DFT results

Cu6Cd3SnGe2S12 (space group I-42m, no. 121) | DFT-HSE06 | calculated band gap with SOC 1.39 eV